When (Se8IBr)(IBr) (space group P1) is calculated with optB86b-vdW, the heat of formation is 0.01 eV per atom. When IrSiAs (space group Pmn2_1) is calculated with DFT (r2SCAN), the heat of formation is -0.51 eV per atom. When YB2C (space group R-3m) is calculated with DFT (r2SCAN), the heat of formation is -0.57 eV per atom. We ran r²SCAN+rVV10 on TlPO4 (space group I-4) and found that its heat of formation is -1.71 eV per atom. We ran DFT (r2SCAN) on Rb3CrO4F (space group I4/mcm) and found that its heat of formation is -2.31 eV per atom. We ran DFT (r2SCAN) on YGaF6 (space group Fm-3m) and found that its heat of formation is -3.65 eV per atom. We ran r²SCAN+U on BaFe2O4 (space group Cc) and found that its heat of formation is -2.11 eV per atom. When Li2(N3)Cl (space group P-4m2) is calculated with DFT (PBE), the heat of formation is -0.69 eV per atom.